Calculated properties

Crystal & Symmetry & Case & Method & Remark & Result \\
\hline
rhombohedral VGaO$_3$ & R$\bar{3}$, No. 148 & - & DFT (PBEsol) & - & lowest Γ-point phonon frequency excluding acoustic modes (imaginary reported as negative) 72.00 cm⁻¹ \\
trigonal ordered NbS$_{0.75}$Se$_{1.25}$ & P3m1, No. 156 & -2.4% uniaxial strain parallel to [1$\bar{1}$00] & optB86b-vdW & - & electronic DOS in a window of about ±0.4 eV centered on the Fermi energy 0.729 states/eV per atom \\
rhombohedral HgGa$_4$Sb$_4$S & R3m, No. 160 & - & PBE0 & - & calculated minimum direct band gap 1.078 eV \\
wurtzite BeS & P63mc & +1.5% biaxial strain in the (11-20) plane, other dimensions held & HSE06+BSE & doubtful: the reference from which the result counts may be unsound & lowest direct exciton binding energy 0.306 eV \\
tetragonal Zr$_2$Ag$_3$ & P4/nmm, No. 129 & -1% equibiaxial strain in (100) & r2SCAN+SOC & - & electronic DOS in a window of about ±0.2 eV centered on the Fermi energy 0.587 states/eV per atom \\
cubic MgTiRhTl & F$\bar{4}$3m, No. 216 & - & PET-OMat-S+D3(BJ) (machine-learned potential) & - & incompressibility 127 GPa \\
monoclinic In$_4$O$_4$I$_3$Br & Cm, No. 8 & - & r2SCAN+D3(BJ) & - & calculated VBM–CBM gap 1.42 eV \\
orthorhombic Sc$_3$NiCu$_2$ & Cmmm, No. 65 & +3% equibiaxial strain in (001) & HSE06 hybrid DFT & doubtful & strain energy per atom 16.41 meV per atom \\
cubic W$_3$Pd & Pm$\bar{3}$n, No. 223 & - & r2SCAN meta-GGA & - & electronic DOS in a window of about ±0.2 eV centered on the Fermi energy 0.905 states/eV per atom \\
monoclinic GaAl$_3$PAs$_3$ & Cm, No. 8 & - & r2SCAN meta-GGA & - & volumetric mass density 3.794 g/cm³; avg. NN distance r$_{NN}$ 2.415 Å; lattice parameter a 13.19 Å; lattice constant b 3.978 Å; lattice constant c 6.887 Å; conventional unit cell angle β 100.1 deg \\
monoclinic InAuAs$_2$ & P2/m, No. 10 & - & DFT (PBEsol) & - & incompressibility 60 GPa \\
orthorhombic YLaSi$_2$ & Pmc2$_1$, No. 26 & - & DFT (PBEsol) & - & lowest Γ-point phonon frequency excluding acoustic modes (imaginary reported as negative) 94.70 cm⁻¹; λ 0.326; mean free path of electrons at 300 K 4.678 nm \\
tetragonal Sr$_2$GaO$_4$ & I4/mmm, No. 139 & - & HSE06 hybrid DFT & - & atomic volume 13.6 Å3/atom \\
rhombohedral CsRb$_2$Au$_3$As$_2$ & R$\bar{3}$m, No. 166 & - & SCAN & - & formation enthalpy -0.66 eV/atom \\
monoclinic Cs$_2$LaBiS$_4$ & P2/m, No. 10 & at the lattice parameters of Rb$_2$LaBiS$_4$ & HSE06 hybrid DFT & - & calculated VBM–CBM gap 2.49 eV \\
Ag2ZnCl4 & I-42m & - & DFT (PBEsol) & - & incompressibility 13 GPa \\
monoclinic CaTa$_2$O$_6$ & C2/m, No. 12 & - & DFT (PBEsol) & - & Debye characteristic temperature from elastic data 392.6 K \\
tetragonal Y$_4$AgCd & P4/mmm, No. 123 & - & r2SCAN meta-GGA & - & calculated VBM–CBM gap 0.00 eV \\
rhombohedral K$_3$Cu$_3$P$_2$ & R$\bar{3}$m, No. 166 & under 4 GPa & LMBJ & - & calculated VBM–CBM gap 1.54 eV \\
tetragonal K$_2$MgCdAs$_2$ & P$\bar{4}$m2, No. 115 & - & WC & doubtful & orientationally averaged effective hole mass (harmonic average) 0.496 m0 \\
Zn6TiO8 & Fm-3m & -1.5% uniaxial strain along [111] & r2SCAN meta-GGA & - & strain energy per atom 1.466 meV per atom; tension-positive uniaxial stress -3.021 GPa \\
monoclinic SrMgYWO$_6$ & Cm, No. 8 & - & r2SCAN meta-GGA & - & average Sr-site bond length (5 nearest neighbors) 2.519 Å \\
trigonal SrIrO$_6$I & P312, No. 149 & - & SevenNet-l3i5 (machine-learned potential) & - & lowest Γ-point phonon frequency excluding acoustic modes (imaginary reported as negative) -113.3 cm⁻¹ \\
monoclinic InAu$_2$Bi & Pm, No. 6 & under 4 GPa & MACE-MPA-0 (machine-learned potential) & doubtful: it relaxed to a cell whose proportions differ from the given one's by over 8%; without LO-TO splitting & highest optical phonon frequency at Γ 125 cm⁻¹ \\